Simulation summary

RPBE//r2SCAN+rVV10 gives the reaction O-Ta(OEt)4* + H2O → O-Ta(OH)(OEt)3* + EtOH (co-reactant's ligand exchange; following O-H* + Ta(OEt)5 → O-Ta(OEt)4* + EtOH; the grafted Ta is bonded to one O and one OH of the surface) on α-cristobalite SiO2(101) with 4.9 single silanols per nm² (1.63 nm² cell) (remark: r2SCAN+rVV10 missed its lab check on barriers) a transition-state energy above the adsorbed reactants of 0.20 eV, an energy of the activated complex with the isolated reactants taken as zero of -0.15 eV and a backward activation energy from the adsorbed product complex of 0.12 eV.